First-principles data

| compound | case | functional | remark | a_iso(¹⁴N) [MHz] | ¹⁴N anisotropic hyperfine constant b (A∥ = a + 2b) [MHz] | quadrupolar coupling constant CQ for nitrogen-14 [MHz] | site spin magnetisation (Voronoi-cell integration) [electrons] |
|---|---|---|---|---|---|---|---|
| h-BN | Hᵢ-Si_B associate, at the measured lattice, charge +1, spin 1/2, about Cs symmetry, nucleus: N with 1 H at 1.03 Å, 2 B at 1.52 Å and 1 Si at 1.80 Å, 1.8 Å from the atom with the most spin | DD-PBE0 on HSE06 geometries | this charge is never the stable one | 37.2 | 3.11 | 1.74 | 0.061 |